Calculations on an Au-for-Zn substitution (Au_Zn) (site 2 of 2) in cation-ordered wurtzite Zn3WN4 (on 1 of 12 sublattice sites) with PBEsol yield a substitution energy of 3.75 eV.